Calculated properties

Ti2ZrSnO8 (I-4) by rigid-ion Morse (force field) (remark: doubtful: the cell and its end members may not have kept one structure) → energy of mixing from TiZrO4 and TiSnO4 in the I41/a structure 14.60 meV/atom